LAK on r²SCAN geometries gives a Ga atom (neighbours O at 1.77, 1.82 and 1.92 Å; nearest metal In at 2.65 Å; 3.15 Å from the defect) with the most spin in its sphere at an O vacancy holding one H (charge 0; as H on metal; the missing O was bonded to 1 In and 2 Zn; nearest metals Zn at 1.7 Å, Zn at 2.0 Å, In at 2.3 Å, Zn at 3.0 Å and Zn at 3.1 Å) in amorphous multicomponent oxide with In, Ga and Zn cations in a mole ratio of 1:1:2 (remark: not checked against measurements; a learned potential made the glass; the isotropic part lacks core polarization; this form is never the stable one in HSE06) an isotropic ⁶⁹Ga hyperfine coupling of 1291 MHz, a principal ⁶⁹Ga hyperfine value (smallest in size) of 1213 MHz, a principal ⁶⁹Ga hyperfine value (middle in size) of 1218 MHz and a principal ⁶⁹Ga hyperfine value (largest in size) of 1441 MHz.